wurtzite ZnO [P63mc], Ag on Zn's site next to interstitial Li, charge 0, atom: O with 3 Zn at 1.92 to 1.94 Å and 1 Ag at 2.16 Å, 2.2 Å from the defect / r²SCAN / net Bader charge on O in the ground state -1.22 e / change in O Bader charge relative to the perfect crystal 0.05 e
fluorinated monoclinic HfO2(001) surface with 7.6 bridging F atoms per nm², surface O atom (bonded to 2 Hf, and to C of the adsorbate; 0.1 Å below the adsorbate-free surface's top heavy atom) beside intact adsorbed hexafluoroacetylacetone (enol), at a coverage of 0.95/nm² / r²SCAN on r²SCAN+rVV10 geometries (remark: one of several forms of this termination; the surface is metastable, as it has a lower form; at best metastable, as a reacted form is lower) / net Bader charge of the oxygen atom in the ground state -1.20 e / q_Bader(O) with the core hole (hole charge included) -0.72 e
monoclinic zirconia, silver replacing zirconium (AgZr), charge -3, atom: O with 2 Zr at 1.95 to 2.05 Å and 1 Ag at 2.26 Å, 2.3 Å from the defect / r²SCAN / net Bader charge on O in the ground state -1.23 e / change in O Bader charge relative to the perfect crystal 0.07 e
alpha-quartz silica [P3_221, #154], aluminum-sodium pair (Al_Si–Na_i), charge 0, atom: O with 1 Si at 1.59 Å, 1 Al at 1.76 Å and 1 Na at 2.16 Å, 1.8 Å from the defect / r²SCAN / net Bader charge on O in the ground state -1.63 e / change in O Bader charge relative to the perfect crystal 0.00 e